Calculated properties

At the vdW-DF-cx level, TaWSi (space group Ima2, #46) shows a density of states within about 0.2 eV of the Fermi level of 0.721 states/eV per atom.

At the r2SCAN-L level, BiSb5Se4S2Te3 (space group P1) shows a calculated band gap of 0.86 eV.

At the r2SCAN+SOC level, Ba incorporated on the La sublattice in La₂AgF₈ (space group C2/m, #12) (1 of 6 replaced) (remark: doubtful: it includes the strain energy of another functional's geometry) shows a substitution energy of 3.96 eV.

According to HSE06, RbAg₃CdC₆N₆ (space group P312, #149) has a calculated widest gap near the Fermi level of 3.735 eV and a calculated gap between filled and empty levels of 3.735 eV.

According to HSE06, a neutral interstitial H atom in Be₁₂W (space group I4/mmm, #139) (52-atom simulation cell, W-rich chemical potentials) (remark: doubtful: it includes the strain energy of another functional's geometry) has a defect formation energy of 1.09 eV.

According to r2SCAN, Hf2Co3Ge (space group P63/mmc) has a density of states within about 0.4 eV of the Fermi level of 0.806 states/eV per atom.

According to PBEsol, La₄AgAl (110) (space group P4/mmm, #123) (thickness t = 10.9 Å) has a work function of 3.17 eV.

According to rev-vdW-DF2, ordered Cd₀.₆Zn₀.₄Te (100) (space group I4̄m2, #119) (thickness t = 8.9 Å) has an ionization potential of 5.26 eV.